Simulation summary

- RuCo2CuRh2Al6 [Pmm2]: r2SCAN formation energy per atom -0.74 eV atom⁻¹